HSE06 predicts that tetragonal Cs₂PbCl₄ (space group #139) has a theoretical minimum direct energy gap of 3.44 eV, a density ρ of 3.61 g/cm3 and an energy above the convex hull of competing phases of 14 meV atom⁻¹.
HSE06 predicts that rhombohedral Lu₂ZnP₂S (space group #160) has a theoretical minimum direct energy gap of 2.07 eV.
HSE06 gives orthorhombic MnThSe₃ (space group #63) a theoretical minimum direct energy gap of 1.71 eV.
HSE06 gives scheelite-type ZrGeO₄ a theoretical minimum direct energy gap of 5.93 eV.